Task: estimate the r²SCAN+rVV10 result for C9H9BrO3 [P21].
Answer: electrons per atom (filled shells, C 2p) 2.7, band centre from the valence band top (filled shells, C 2p) -5.08 eV, electrons per atom (filled shells, H 1s) 0.6, band centre from the valence band top (filled shells, H 1s) -5.65 eV, electrons per atom (filled shells, O 2p) 4.4 and band centre from the valence band top (filled shells, O 2p) -4.87 eV

Q: What does r²SCAN give for Ba2AlNbO6 [R-3m]?
A: The electrons per atom (filled shells, O 2p) is 5.1 and the band centre from the valence band top (filled shells, O 2p) is -2.24 eV.

Task: estimate the r²SCAN result for Au9 Zr1 [C2/m].
Answer: electrons per atom (filled shells, Zr 4d) 3.1, band centre from the Fermi level (filled shells, Zr 4d) -3.23 eV, electrons per atom (filled shells, Au 5d) 9.7 and band centre from the Fermi level (filled shells, Au 5d) -4.55 eV

Q: What does r²SCAN+rVV10 give for C22H34Cu2I2O4S4 [C2/m]?
A: The electrons per atom (filled shells, O 2p) is 4.4, the band centre from the valence band top (filled shells, O 2p) is -4.97 eV, the electrons per atom (filled shells, S 3p) is 3.9, the band centre from the valence band top (filled shells, S 3p) is -4.08 eV, the electrons per atom (filled shells, I 5p) is 5.6 and the band centre from the valence band top (filled shells, I 5p) is -1.92 eV.

Q: What does r²SCAN+rVV10 give for Bi2 K2 Li1 Lu1 [Ibam]?
A: The electrons per atom (filled shells, K 3p) is 6.0, the band centre from the valence band top (filled shells, K 3p) is -14.75 eV, the electrons per atom (filled shells, Lu 5d) is 1.9, the electrons per atom (filled shells, Lu 4f) is 14, the band centre from the valence band top (filled shells, Lu 4f) is -5.10 eV and the electrons per atom (filled shells, Bi 6s) is 1.7.

Q: What does r²SCAN+rVV10 give for Br8 Cd1 K3 Na3 [R-3m]?
A: The electrons per atom (filled shells, K 3p) is 6.0, the band centre from the valence band top (filled shells, K 3p) is -11.66 eV, the electrons per atom (filled shells, Cd 4d) is 10, the band centre from the valence band top (filled shells, Cd 4d) is -6.66 eV, the electrons per atom (filled shells, Br 4p) is 5.7 and the band centre from the valence band top (filled shells, Br 4p) is -0.86 eV.

Task: estimate the r²SCAN+U result for Ag1 Fe1 O7 P2 [P2_1/c].
Answer: electrons per atom (filled shells, O 2p) 5.1 and band centre from the valence band top (filled shells, O 2p) -3.77 eV

Q: What does r²SCAN give for Y2MgIr4Ge3 [P-4m2]?
A: The electrons per atom (filled shells, Y 4d) is 2.0, the band centre from the Fermi level (filled shells, Y 4d) is -2.98 eV, the electrons per atom (filled shells, Ir 5d) is 8.2, the band centre from the Fermi level (filled shells, Ir 5d) is -2.97 eV, the electrons per atom (filled shells, Ge 4s) is 1.4 and the band centre from the Fermi level (filled shells, Ge 4s) is -9.76 eV.

Task: estimate the r²SCAN result for Ni1 Rh1 Sn1 Zn1 [F-43m].
Answer: electrons per atom (filled shells, Sn 5s) 1.4, band centre from the Fermi level (filled shells, Sn 5s) -8.92 eV, electrons per atom (filled shells, Sn 5p) 3.1 and band centre from the Fermi level (filled shells, Sn 5p) -4.48 eV

Q: What does r²SCAN+rVV10 give for C5H6N6 [P2/c]?
A: The electrons per atom (filled shells, C 2p) is 2.6, the band centre from the valence band top (filled shells, C 2p) is -4.79 eV, the electrons per atom (filled shells, H 1s) is 0.7, the band centre from the valence band top (filled shells, H 1s) is -5.65 eV, the electrons per atom (filled shells, N 2p) is 3.4 and the band centre from the valence band top (filled shells, N 2p) is -3.41 eV.

Task: estimate the r²SCAN+rVV10 result for C16H15NO [P1].
Answer: electrons per atom (filled shells, N 2p) 3.3 and band centre from the valence band top (filled shells, N 2p) -4.98 eV

Q: What does r²SCAN give for O5 Si1 Sn1 Sr1 [C2/c]?
A: The electrons per atom (filled shells, Sn 5s) is 0.6, the band centre from the valence band top (filled shells, Sn 5s) is -6.77 eV, the electrons per atom (filled shells, Sn 5p) is 0.9, the band centre from the valence band top (filled shells, Sn 5p) is -4.09 eV, the electrons per atom (filled shells, Si 3p) is 0.9 and the band centre from the valence band top (filled shells, Si 3p) is -3.77 eV.

Q: What does r²SCAN give for Ni3 Se8 [R-3]?
A: The electrons per atom (filled shells, Ni 3d) is 8.6, the band centre from the Fermi level (filled shells, Ni 3d) is -2.64 eV, the electrons per atom (filled shells, Se 4p) is 4.3 and the band centre from the Fermi level (filled shells, Se 4p) is -3.74 eV.

Task: estimate the r²SCAN result for Ca1 In2 La1 [I4/mmm].
Answer: electrons per atom (filled shells, In 5p) 2.4 and band centre from the Fermi level (filled shells, In 5p) -1.63 eV

Task: estimate the r²SCAN result for O12 Te1 Yb6 [R-3].
Answer: electrons per atom (filled shells, Yb 5d) 1.1, band centre from the valence band top (filled shells, Yb 5d) -3.25 eV, electrons per atom (filled shells, Yb 4f) 13.1, band centre from the valence band top (filled shells, Yb 4f) -1.36 eV, electrons per atom (filled shells, Te 5s) 0.7 and band centre from the valence band top (filled shells, Te 5s) -10.03 eV

Task: estimate the r²SCAN+rVV10 result for Pt1 Ru1 Sb6 [C2/m].
Answer: electrons per atom (filled shells, Sb 5p) 3.2 and band centre from the Fermi level (filled shells, Sb 5p) -3.51 eV

Q: What does r²SCAN+rVV10 give for Na2Y(CO3)2(OH) [C2/c]?
A: The electrons per atom (filled shells, O 2p) is 4.8 and the band centre from the valence band top (filled shells, O 2p) is -2.97 eV.

Task: estimate the r²SCAN result for Fe1 Sc8 Sn2 [Immm].
Answer: electrons per atom (filled shells, Sc 3d) 1.9, band centre from the Fermi level (filled shells, Sc 3d) -1.46 eV, electrons per atom (filled shells, Fe 3d) 7.0, band centre from the Fermi level (filled shells, Fe 3d) -1.83 eV, electrons per atom (filled shells, Sn 5s) 1.4 and band centre from the Fermi level (filled shells, Sn 5s) -8.10 eV

Q: What does r²SCAN give for Ni5 Ti3 [P4/mmm]?
A: The electrons per atom (filled shells, Ti 3d) is 3.0, the band centre from the Fermi level (filled shells, Ti 3d) is -2.30 eV, the electrons per atom (filled shells, Ni 3d) is 8.8 and the band centre from the Fermi level (filled shells, Ni 3d) is -2.11 eV.

Q: What does r²SCAN+rVV10 give for (NH4)4(H6TeO6)2(P4O12)·2H2O [P-1]?
A: The electrons per atom (filled shells, Te 5s) is 0.7, the band centre from the valence band top (filled shells, Te 5s) is -9.86 eV, the electrons per atom (filled shells, Te 5p) is 1.4, the band centre from the valence band top (filled shells, Te 5p) is -5.48 eV, the electrons per atom (filled shells, O 2p) is 5.0 and the band centre from the valence band top (filled shells, O 2p) is -2.40 eV.

Task: estimate the r²SCAN+rVV10 result for K1 S1 Si1 Te2 Tl1 [C2/m].
Answer: electrons per atom (filled shells, Te 5s) 1.8, band centre from the valence band top (filled shells, Te 5s) -10.38 eV, electrons per atom (filled shells, Te 5p) 4.5, band centre from the valence band top (filled shells, Te 5p) -1.70 eV, electrons per atom (filled shells, S 3p) 4.6 and band centre from the valence band top (filled shells, S 3p) -3.65 eV

Q: What does r²SCAN give for Al1 Co5 Y12 [Immm]?
A: The electrons per atom (filled shells, Y 4d) is 2.1, the band centre from the Fermi level (filled shells, Y 4d) is -1.43 eV, the electrons per atom (filled shells, Co 3d) is 7.9, the band centre from the Fermi level (filled shells, Co 3d) is -1.91 eV, the electrons per atom (filled shells, Al 3p) is 2.7 and the band centre from the Fermi level (filled shells, Al 3p) is -1.39 eV.

Task: estimate the r²SCAN result for Sc4Zr2N3S3 [C2/c].
Answer: electrons per atom (filled shells, Sc 3d) 1.7, band centre from the Fermi level (filled shells, Sc 3d) -3.23 eV, electrons per atom (filled shells, Zr 4d) 2.6, band centre from the Fermi level (filled shells, Zr 4d) -3.25 eV, electrons per atom (filled shells, N 2p) 4.2 and band centre from the Fermi level (filled shells, N 2p) -4.52 eV

Task: estimate the r²SCAN result for In2GaSn3 [Cmmm].
Answer: electrons per atom (filled shells, In 5s) 1.4, band centre from the Fermi level (filled shells, In 5s) -4.33 eV, electrons per atom (filled shells, In 5p) 1.6, band centre from the Fermi level (filled shells, In 5p) -4.04 eV, electrons per atom (filled shells, Ga 4s) 1.4 and band centre from the Fermi level (filled shells, Ga 4s) -5.37 eV